Computed values

Calculations on the second intermediate in the aqueous cleavage of the Sn-O bond of Sn(OH)3-OZn(OH)(H2O)2 (a cluster model of an oxide of In, Ga, Zn or Sn, such as IGZO or ITO) by HF with H3O⁺ (3 further explicit waters, etchant at 1 mol/L, its parts already together, a path on which the metal first binds the new group; at this point: with the bond whole and a new group other than water on the metal) with B3LYP-D4/C-PCM yield a r(Sn–O_leaving) of 2.447 Å, a Sn–F distance to the incoming group of 2.012 Å and a new bond–leaving group bond angle of 179 degrees.